Calculated properties

NiCu3 (Cmmm, orthorhombic) by PBEsol -> density of states within about 0.4 eV of the Fermi energy 0.549 states/eV per atom
NbSiC2 (P63mc, hexagonal), (11-20) slab, t_film = 4.8 Å by PBE -> work function Φ 4.0 eV